First-principles data

PW91 run on CoPtGeSi (Pmn21), (100) surface plane, film thickness 7.0 Å (remark: doubtful: it includes the strain energy of another functional's geometry) finished: surface energy = 1.77 J/m²
DFT (LDA) run on MnFe2Ni (P4/mmm), (110) surface plane, film thickness 3.4 Å finished: surface energy = 3.54 J/m²
r²SCAN+SOC run on ordered Hf0.5Ti0.5GeSi (F222), (110) surface plane, film thickness 4.4 Å (remark: doubtful: it includes the strain energy of another functional's geometry) finished: surface energy = 1.39 J/m²
BLYP+D3(BJ) run on SiO2 (Cc), (010) surface, 13.2 Å film (remark: doubtful: it includes the strain energy of another functional's geometry) finished: surface energy = 1.87 J/m²; vs experiment: SiO2 (amorphous): mean surface energy = 0.259 J/m² (296 K, surface in air, HF solution calorimetry)
DFT-PBEsol run on ordered Si1.5Ge0.5C (P3m1), (11-20) surface plane, film thickness 6.5 Å finished: surface energy = 1.01 J/m²
PET-OMAD-S (machine-learned potential) run on B1 ScN, (110) surface plane, film thickness 9.6 Å finished: surface energy = 2.84 J/m²
PET-OMat-S (machine-learned potential) run on CoCuGaAs (Pmn21), (010) surface plane, film thickness 5.8 Å finished: surface energy = 1.37 J/m²
DFT-PBE run on NiAs-type PtSb, (10-10) surface plane, film thickness 3.7 Å finished: surface energy = 0.57 J/m²
PET-OMat-S (machine-learned potential) run on VRuSi (F-43m), (110) surface, 10.0 Å film finished: surface energy = 1.76 J/m²
rigid-ion Morse (force field) run on rock salt BaO, (001) surface plane, film thickness 8.4 Å finished: surface energy = 0.58 J/m²
PET-OMat-S (machine-learned potential) run on NaAuTe (P63/mmc), (11-20) surface plane, film thickness 9.4 Å finished: surface energy = 0.07 J/m²
DFT (r2SCAN) run on B1 ZrC, (001) surface plane, film thickness 9.4 Å (remark: doubtful: it includes the strain energy of another functional's geometry) finished: surface energy = 1.75 J/m²; vs experiment: ZrC (Fm-3m): mean surface energy = 0.9 J/m²
PET-OMat-S (machine-learned potential) run on PbSi2Ge3 (Imm2), (010) surface plane, film thickness 6.1 Å finished: surface energy = 0.84 J/m²
DFT-PBEsol run on InSn (C2/m), (010) surface, 6.8 Å film finished: surface energy = 0.43 J/m²
MEAM (force field) run on TiN, (110) surface plane, film thickness 17.8 Å finished: surface energy = 2.46 J/m²
DFT-PBE run on Ge2BiSbTe5 (Cm), (010) surface plane, film thickness 9.1 Å (remark: doubtful: it includes the strain energy of another functional's geometry) finished: surface energy = 0.23 J/m²
DFT-PBE run on PtNiGa2 (P4/mmm), (110) surface plane, film thickness 6.4 Å (remark: doubtful: it includes the strain energy of another functional's geometry) finished: surface energy = 0.66 J/m²
DFT-PBEsol run on IrCoSi4 (R-3m), (11-20) surface, 7.7 Å film finished: surface energy = 1.72 J/m²
PET-OMAD-S (machine-learned potential) run on ordered W0.5Mo0.5N (Imm2), (100) surface plane, film thickness 4.3 Å finished: surface energy = 2.28 J/m²
PET-OMat-S (machine-learned potential) run on YSc4N5 (C2/m), (100) surface plane, film thickness 18.8 Å finished: surface energy = 2.68 J/m²
EAM (force field) run on Fe2CoNi (Cm), (010) surface plane, film thickness 5.0 Å finished: surface energy = 1.93 J/m²
rigid-ion Morse (force field) run on ordered Sn0.5Ge0.5O2 (P21/c), (001) surface plane, film thickness 10.2 Å finished: surface energy = 1.95 J/m²
DFT-PBE run on Hf5C2N3 (I4/mmm), (110) surface plane, film thickness 4.5 Å (remark: doubtful: it includes the strain energy of another functional's geometry) finished: surface energy = 1.83 J/m²
PET-MAD-S 1.6 (machine-learned potential) run on Cu2Zn (C2/m), (100) surface, 3.9 Å film finished: surface energy = 1.60 J/m²